Computed values

When Ti3Mn3InSb [Amm2] is calculated with DFT-PBEsol (remark: doubtful), the DOS within ~0.2 eV of EF is 0.851 states/eV per atom, the DOS spin polarization near EF is -14.89 % and the max. atomic spin moment ms is 2.411 μ_B.